DFT results

Lu3PbS4 (space group Pm-3m) by SevenNet-0 (machine-learned potential) (remark: without LO-TO splitting) → highest optical phonon frequency at Γ 235 1/cm